Calculated properties

adsorbed C<sub>2</sub>H<sub>4</sub> on the Si<sub>0.5</sub>Ge<sub>0.5</sub>(100)-2×1 surface with singly H-terminated dimers (one H per dimer atom), coverage 0.82 per nm², reacted: C2H5 (with H from the surface, on Si) by rev-vdW-DF2//r2SCAN+rVV10 (remark: not checked against measurements; one random arrangement of the alloy; other products may be lower) => E<sub>ads</sub> for reactive adsorption from the gas phase (negative if exothermic) -1.51 eV
gas-phase reaction Cd(OtBu)2 → Cd(OH)(OtBu) + Me2C=CH2 by CCSD(T)//PBE0-D3(BJ) (remark: not checked against measurements) => reaction enthalpy ΔH<sub>r</sub> at T = 298 K 63.7 kJ mol⁻¹
SrAg4Sb2 [R-3m], r2SCAN structure by r²SCAN => ballistic conductance per unit area across the (0001) plane 0.0971 ×10¹⁵ S/m², ballistic conductance per unit area across the (10-10) plane 0.119 ×10¹⁵ S/m², ballistic conductance per unit area across the (11-20) plane 0.119 ×10¹⁵ S/m², ballistic conductance per unit area across the (10-11) plane 0.120 ×10¹⁵ S/m²
interstitial O in loosely packed, low-density amorphous InGaZnO<sub>4</sub> (5.24 g/cm³), at a site where it rests at charge 0 as a peroxide ion, with O bonded to Ga at 1.86 Å, In at 2.18 Å, and O bonded to Zn at 2.02 Å, In at 2.18 Å, Fermi level at the conduction band minimum, against ½O2 by HSE (remark: a learned potential made the glass; not checked against measurements, and a related check on crystals missed; a single hole may be bound too weakly; one site in one model) => formation energy of the defect in the -1 charge state 0.33 eV